First-principles data

We ran DFT-LDA on Co solute at the fcc Ir Σ7 (321)[-111] STGB (substitutional (Ir replaced), solute loading 1.21 atoms per nm²) and found that its m_Co, magnetic moment of the Co solute is 1.09 μB.